r2SCAN meta-GGA predicts that vacancy-assisted germanium migration in Ta$_2$AlC (P6$_3$/mmc) (Al-site substitutional–vacancy pair, vacancy also on the Al site) has a magnetic moment of Ge (at the transition state) of 0 μB, a relaxation volume (at the transition state) of -0.7 Å³, a shortest Ge-Ta distance (at the transition state) of 2.78 Å and a shortest Ge-Al distance (at the transition state) of 3.09 Å.